Task: estimate the HSE06 ΔSCF on r2SCAN geometries result for Al on Zn's site next to N on O's site in InGaZnO4 in P2/m (Ga and Zn ordered in rows, charge 0, on the O site with 2 Ga at 1.89 to 1.90 Å and 2 Zn at 1.99 to 2.34 Å, atom: Ga with 1 N at 1.89 Å and 3 O at 1.89 to 1.90 Å, 1.9 Å from the defect) (remark: such values missed their lab check, which had only other elements).
Answer: Ga 2p XPS chemical shift relative to the defect-free host -0.33 eV